DFT results

formula & space group & functional & real dielectric function ε$_{1}$(633 nm) & imaginary part of the dielectric function at 633 nm \\
\hline
AgSn & Cmcm & r2SCAN meta-GGA & -22 & 21 \\
Zr2Fe3Si & P63/mmc & r2SCAN meta-GGA & -0.34 & 28 \\
Ca$_{2}$NiIr$_{3}$Si$_{4}$ & P-4m2 & r2SCAN meta-GGA & -11 & 13 \\
Nb$_{14}$WSb & Cmmm & r2SCAN meta-GGA & -6.0 & 23 \\
Rh$_{2}$CuZn$_{3}$ & P4/mmm & r2SCAN meta-GGA & -4.9 & 21 \\
MgIn$_{5}$ & C2/m & r2SCAN meta-GGA & -42 & 15 \\
Nb$_{4}$C$_{3}$N & P2/c & r2SCAN meta-GGA & -13 & 14 \\
CaLaIr$_{2}$Zn & Imm2 & r2SCAN meta-GGA & 1.9 & 17 \\